At the DFT-LDA level, PbHg5S2Te4 in P3m1 (remark: doubtful: it includes the strain energy of another functional's geometry) shows an E_form of -0.11 eV per atom.
According to DFT-LDA, ordered Ge0.75Si0.25C in Pm has an E_form of 0.78 eV per atom.